| Crystal | Space group | Case | Theory | Remark | Result | lab value |
|---|---|---|---|---|---|---|
| antiperovskite Co4N | - | - | r2SCAN | - | formation energy 0.07 eV per atom | - |
| IrRhCdAl intermetallic | F-43m, #216 | - | OFR2 | - | computed band gap 0.00 eV | - |
| ScCuSe2 | Pnma | - | r2SCAN | - | lowest optical phonon at the zone centre (negative if imaginary) 46.00 cm⁻¹; mean lattice thermal conductivity at 300 K 1.541 W/(m K); mean lattice thermal conductivity at 300 K with a single isotope of each element 1.546 W/(m K) | - |
| rocksalt SrO | - | (110) in-plane biaxial strain of +2.4%, no out-of-plane cell relaxation | HSE06 | - | computed band gap 4.72 eV | unstrained SrO (Fm-3m): band gap 5.7 eV |
| tantalum oxide (Ta2O5) | Cmmm, #65 | biaxially strained by +1.2% in the (100) plane | r²SCAN+rVV10 | - | energy relative to the unstrained cell 6.212 meV/atom; mean in-plane stress, positive in tension 5.946 GPa | - |
| ilmenite-type ZnTiO3 | R-3, #148 | biaxially strained by +2.4% in the (0001) plane | HSE06+BSE | - | binding energy of the lowest direct exciton 0.431 eV; energy of the lowest bright exciton 4.305 eV; refractive index at 589 nm with excitons 2.429 | - |
| Ge1 Te4 Zn2 | I-4, #82 | - | HSE06 | - | lowest optical phonon at the zone centre (negative if imaginary) 57.30 cm⁻¹ | - |
| ordered HgS0.25Se0.75 | R3m, #160 | - | Stillinger-Weber (force field) | without LO-TO splitting | highest zone-center phonon 335 cm⁻¹ | - |
| Ga1 In1 S1 Se2 | Cc, #9 | - | vdW-DF | - | volume 29.2 Å³ per atom | - |
| Ag2CdSiSeTe3 | Cm | -2.4% biaxial strain in the (100) plane | HSE06 | - | lattice constant a 8.758 Å; lattice constant b 8.607 Å; lattice constant c 7.424 Å; density 5.785 g/cm³; mean distance to the nearest neighbour 2.518 Å; shortest distance from Si to its first shell of neighbours 2.284 Å | - |
| MgCdGe2As4 | I-4 | at 2 GPa | vdW-DF2 | - | volume 27.0 Å³ per atom | - |
| Cd1 Cu2 Ge1 Se3 Te1 | Cm, #8 | - | evGW@r²SCAN | - | computed band gap 0.29 eV | - |